Calculated properties

crystal; symmetry; functional; result; experiment
cubic barium fluoride; -; HSE06+D3; "isotropic shear modulus 26.1 GPa; isotropic Young's modulus 68.7 GPa; isotropic Poisson's ratio 0.315; elastic constant C11 96.4 GPa; elastic constant C12 44.8 GPa; elastic constant C13 44.8 GPa"; shear modulus 25.1 GPa (fluorite), Young's modulus 65.6 GPa, Poisson's ratio 0.31 (fluorite), C11 89.48 GPa (fluorite, single crystal, 295 K, adiabatic), C12 41 GPa (frankdicksonite, single crystal, 298 K)
vysotskite (palladium(II) sulfide); #84; RPBE; "lattice constant a 6.577 Å; lattice constant c 6.724 Å"; a = 6.429, c = 6.611 Å (tetragonal, single crystal, X-ray diffraction)